First-principles data

A manganese interstitial defect (Mn_i) in zircon (ZrSiO4) was studied in r2SCAN with HSE06 band edges (remark: a lower state may be missing; such peaks were too low in GaN), where its emission peak if radiative (hole capture at charge +1) equals 3.12 eV.

A free-standing 2.05 nm diameter [0001] nanowire of MoP (space group P-6m2) (73 atoms per repeat, as Mo37P36) was studied in PBEsol on rescaled r2SCAN geometries (remark: not checked against measurements), where its excess energy over the bulk crystal (0 K, surplus atoms referred to Mo metal) equals 0.444 eV/atom and its excess energy per nominal surface area (0 K, surplus atoms referred to Mo metal) equals 2.57 J/m².

Within r2SCAN+rVV10, the band of the antisymmetric deformation of CH3 bonded to O (6 modes per cell) at the reacting site after the step Hf-O-H* + Ti(OMe)4 → Hf-O-Ti(OMe)3* + MeOH (earlier: HfCl4 binds at O-H and loses Cl as HCl, then H2O replaces the grafted group's Cl with OH, releasing HCl (three times)) on α-cristobalite SiO2(101) with 4.9 single silanols per nm² (1.6 nm² cell) (remark: such values missed their lab check in r2SCAN+rVV10; the product may have lower forms) is found to have a harmonic wavenumber (intensity-weighted mean) of 1479 cm-1 and a harmonic wavenumber with D in place of H of 1066 cm-1.

Within PBEsol, a single Pb adatom on monolayer WSe2 (remark: the same calculation in r2SCAN+rVV10 missed its lab check on barriers) is found to have a hopping diffusion barrier in the easiest direction of 0.192 eV.